Calculated properties

Compound	Space group	System	Method	Mean interatomic distance between silicon and its 9 nearest neighbouring atoms [Å]	Mean interatomic distance between germanium and its 9 nearest neighbouring atoms [Å]
Ti₂Co₂SiGe	#11	SL with (m, n) = (2, 2)	r2SCAN meta-GGA	2.472	2.516